Simulation summary

tetragonal Fe₄Li₄GeAs₃ (No. 99), (0 0 1) slab | r2SCAN | surface energy γ 0.40 J/m2
tetragonal Al₅Os₈Re₂Ta₅ (No. 123) | r2SCAN | atomic volume 14.9 Å³ per atom
trigonal H₂Si₂O₃ (No. 150) | G0W0 with the Bethe-Salpeter equation (from r²SCAN) | lowest direct excitonic transition energy from G₀W₀ and the Bethe–Salpeter equation 8.85 eV | calculated exciton binding energy included in the optical gap 2.22 eV
CuPdO2 (Pmna) | r²SCAN+U | highest magnetic moment on any atom 0.64 μB | net magnetization 0.00 T | ferromagnetic stabilization energy relative to the lowest competing magnetic order -32 meV per magnetic atom
Cu2FeRh3O7 (R3m) | r²SCAN+U | stabilization energy of the most stable spin configuration found, collinear or not, relative to the trial's own configuration 25.9 meV per magnetic atom | frozen-geometry noncollinear (NCL) energy gain 25.9 meV per magnetic atom | noncollinear (NCL) energy gain ΔE vs. the lowest collinear (CL) state 22.5 meV per magnetic atom | ΔE = E(FM) − E(lowest order, noncollinear included) 334 meV per magnetic atom
CuFeGaRhO5 (P3m1) | r²SCAN+U+rVV10 | ρ 6.22 g cm⁻³ | decomposition energy ΔEd (compound minus competing phases) 77 meV per atom
orthorhombic CoRuO₅B (No. 19) | r²SCAN+U | calculated VBM–CBM gap 0.67 eV
orthorhombic Nb₄B₃C₂ (No. 63) | r2SCAN | shear modulus of elasticity 208 GPa | Young's modulus 505 GPa
rhombohedral Ge₂S₃F₂ (No. 161) | r²SCAN+rVV10 | ρ 2.88 g cm⁻³ | decomposition energy ΔEd (compound minus competing phases) 44 meV per atom | atomization energy per atom 3.87 eV atom⁻¹
orthorhombic VO₂ (No. 51) | r²SCAN+U | spin-spiral stabilization energy relative to the most stable collinear configuration 0.0 meV per magnetic atom | spin-spiral rotation angle per unit length 0 ° per nm | spin-spiral turn angle between the closest neighbors that turn, measured from collinear alignment 0.00 ° | fraction of the spin-twist energy cost canceled by competing exchange interactions 10 %
trigonal NbGe₆ (No. 143) | r2SCAN | E_f 0.00 eV atom⁻¹
rhombohedral W₂ScFeO₆F₆ (No. 146) | r²SCAN+U+rVV10 | ρ 5.33 g cm⁻³ | decomposition energy ΔEd (compound minus competing phases) 38 meV per atom